First-principles data

[HISS] magnesium mercury zinc selenide MgHg2Zn2Se5 (I-4m2, tetragonal), (100) surface, 8.3 Å thick layer: VBM depth below vacuum = 6.35 eV